| Formula | Space group | Theory | Result |
|---|---|---|---|
| Zr₂CoN | #63 | r2SCAN with spin–orbit coupling | orbital moments (spins along [1 −0.05 0], Co) 0.047 μB; orbital moments (spins along [210], Co) 0.046 μB |
| LaCo2Zn | R-3m | r2SCAN with spin–orbit coupling | orbital moments (spins along c, Zn) -0.002 μB; orbital moments (spins along a, Zn) -0.001 μB |
| V₁₂FeSn₃ | #47 | r2SCAN with spin–orbit coupling | orbital moments (spins along b, Fe) 0.041 μB; orbital moments (spins along a, Fe) 0.036 μB |
| MnFeN₂ | #160 | r2SCAN with spin–orbit coupling | orbital moments (spins along b, Mn) -0.012 μB; orbital moments (spins along b, Fe) 0.022 μB; orbital moments (spins along [1 0.50 −0.22], Mn) -0.010 μB; orbital moments (spins along [1 0.50 −0.22], Fe) 0.024 μB |
| Rb₃Mg₂MnCl₉ | #164 | r2SCAN with spin–orbit coupling | orbital moments (spins along a, Mn) 0.005 μB; orbital moments (spins along [−0.03 −0.06 1], Mn) 0.004 μB |
| Fe₂CoPt | #139 | r2SCAN with spin–orbit coupling | orbital moments (spins along c, Fe) 0.067 μB; orbital moments (spins along c, Co) 0.061 μB; orbital moments (spins along a, Fe) 0.070 μB; orbital moments (spins along a, Co) 0.058 μB; orbital moments (spins along a, Pt) 0.106 μB |
| MnAgZn₄ | #123 | r2SCAN with spin–orbit coupling | orbital moments (spins along c, Mn) 0.007 μB; orbital moments (spins along a, Mn) 0.008 μB |
| MnNiPdPt | #47 | r2SCAN with spin–orbit coupling | orbital moments (spins along a, Pd) 0.004 μB; orbital moments (spins along a, Pt) 0.081 μB |
| CaTi₂S₄ | #12 | r2SCAN with spin–orbit coupling | orbital moments (spins along [−0.08 0 1], Ti) -0.016 μB; orbital moments (spins along b, Ti) -0.016 μB |
| alpha-MoCl₃ | #12 | r2SCAN with spin–orbit coupling | orbital moments (spins along [1 0 −0.01], Mo) -0.048 μB |
| ZrFePt2 | P4/mmm | r2SCAN with spin–orbit coupling | orbital moments (spins along c, Zr) -0.009 μB; orbital moments (spins along c, Fe) 0.065 μB; orbital moments (spins along c, Pt) 0.018 μB; orbital moments (spins along a, Zr) -0.017 μB; orbital moments (spins along a, Fe) 0.053 μB |
| Fe₂Pt₈Al | #12 | r2SCAN with spin–orbit coupling | orbital moments (spins along b, Fe) 0.062 μB; orbital moments (spins along b, Al) -0.002 μB; orbital moments (spins along [0.19 0 1], Fe) 0.072 μB; orbital moments (spins along [0.19 0 1], Al) -0.001 μB |
| ScMnP | #189 | r2SCAN with spin–orbit coupling | orbital moments (spins along c, Mn) 0.013 μB; orbital moments (spins along a, Sc) -0.005 μB; orbital moments (spins along a, Mn) 0.012 μB |
| FeCoAlSi | #216 | r2SCAN with spin–orbit coupling | orbital moments (spins along c, Fe) 0.007 μB; orbital moments (spins along c, Co) 0.009 μB; orbital moments (spins along a, Fe) 0.013 μB; orbital moments (spins along a, Co) 0.011 μB |
| CaMnGa3 | I-4m2 | r2SCAN with spin–orbit coupling | orbital moments (spins along c, Mn) 0.015 μB; orbital moments (spins along a, Mn) 0.012 μB |
| YCo9Si2 | I41/amd | r2SCAN with spin–orbit coupling | orbital moments (spins along c, Y) -0.013 μB; orbital moments (spins along c, Si) -0.001 μB; orbital moments (spins along a, Y) -0.011 μB; orbital moments (spins along a, Si) -0.003 μB |
| CrRuRh₄ | #12 | r2SCAN with spin–orbit coupling | orbital moments (spins along [301], Cr) 0.010 μB; orbital moments (spins along [301], Ru) 0.020 μB; orbital moments (spins along c, Cr) 0.009 μB; orbital moments (spins along c, Ru) 0.017 μB |
| LaFe3(BO3)4 | R32 | r2SCAN with spin–orbit coupling | orbital moments (spins along c, Fe) 0.014 μB; orbital moments (spins along a, Fe) 0.015 μB |
| Fe2Rh3Al | Cmmm | r2SCAN with spin–orbit coupling | orbital moments (spins along b, Fe) 0.069 μB; orbital moments (spins along c, Fe) 0.069 μB |
| MgCrV3S8 | R3m | r2SCAN with spin–orbit coupling | orbital moments (spins along c, Cr) -0.018 μB; orbital moments (spins along a, Cr) -0.017 μB |
| YZr₂Co₉ | #166 | r2SCAN with spin–orbit coupling | orbital moments (spins along c, Y) -0.025 μB; orbital moments (spins along c, Zr) -0.027 μB; orbital moments (spins along a, Y) -0.016 μB; orbital moments (spins along a, Zr) -0.025 μB |
| In2GaVO6 | R3 | r2SCAN with spin–orbit coupling | orbital moments (spins along [0.10 0.05 1], V) -0.025 μB; orbital moments (spins along [0.01 1 0], V) -0.035 μB |
| RuPt₈ | #139 | r2SCAN with spin–orbit coupling | orbital moments (spins along c, Ru) 0.082 μB; orbital moments (spins along [110], Ru) 0.065 μB |
| VMoCoPt | #47 | r2SCAN with spin–orbit coupling | orbital moments (spins along c, Co) 0.025 μB |
| Ti₃WMn₂ | #123 | r2SCAN with spin–orbit coupling | orbital moments (spins along c, Mn) 0.005 μB; orbital moments (spins along a, Mn) 0.004 μB |
| Sr₂TcO₄ | #139 | r2SCAN with spin–orbit coupling | orbital moments (spins along [1 −1 0], Tc) -0.035 μB; orbital moments (spins along [110], Tc) -0.035 μB |
| LuMn₆Ge₆ | #191 | r2SCAN with spin–orbit coupling | orbital moments (spins along c, Mn) 0.022 μB; orbital moments (spins along a, Mn) 0.019 μB |
| Fe₂MnSb | #225 | r2SCAN with spin–orbit coupling | orbital moments (spins along c, Fe) 0.069 μB; orbital moments (spins along c, Mn) 0.026 μB; orbital moments (spins along a, Fe) 0.065 μB; orbital moments (spins along a, Mn) 0.020 μB |
| Zr₂Fe₃Ni₄ | #12 | r2SCAN with spin–orbit coupling | orbital moments (spins along [104], Zr) -0.010 μB; orbital moments (spins along [104], Ni) 0.029 μB; orbital moments (spins along b, Zr) -0.016 μB |
| Sc₂ZrCo₃ | #164 | r2SCAN with spin–orbit coupling | orbital moments (spins along a, Zr) -0.010 μB |
| Fe₃Co | #2 | r2SCAN with spin–orbit coupling | orbital moments (spins along [−0.14 1 −0.95], Co) 0.072 μB; orbital moments (spins along [−0.18 0.89 1], Co) 0.070 μB |
| MnCo₄Zn₂ | #65 | r2SCAN with spin–orbit coupling | orbital moments (spins along c, Mn) 0.019 μB; orbital moments (spins along a, Mn) 0.019 μB |